| Crystal | Space group | System | experimental value | Method | Remark | Mean electron mass [electron masses] |
|---|---|---|---|---|---|---|
| 4H-ZnS | P63mc | +1.6% biaxial strain in the (10-10) plane, other dimensions held | unstrained ZnS (phase not stated): electron mass = 0.28 m_e (300 K) | PBEsol | - | 0.16 |
| NaSbF6 | Fm-3m | - | - | PBE | - | 0.94 |
| Rb6BiAs | P4/mmm | at 3 GPa | - | r2SCAN+D4+SOC | - | 0.15 |
| kyanite (Al2SiO5) | - | -1.5% uniaxial strain along [001] | - | r2SCAN | - | 0.42 |
| In4Se3S | P3m1 | - | - | LDA | doubtful: the gap is so narrow that the bands may be inverted | 0.06 |
| PbZnNCl | P3m1 | +3% biaxial strain in the (0001) plane | - | LDA | - | 0.42 |
| tin nitride | P31c | - | - | PW91 | - | 0.10 |
| Sc2BiO4I | P4/mmm | - | - | PBEsol | - | 0.86 |
| M'-yttrium tantalate | P2/c | - | - | PBE | doubtful: the result may have an error that comes from the set-up or the analysis | 1.83 |
| MgCdZnTe3 | P3m1 | - | - | PBEsol | - | 0.10 |
| thortveitite-type cadmium pyrovanadate | - | -1.2% biaxial strain in the (001) plane | - | PBE | - | 1.51 |
| GeSc2TiO6 | R3 | +2% biaxial strain in the (0001) plane | - | PBEsol | - | 2.54 |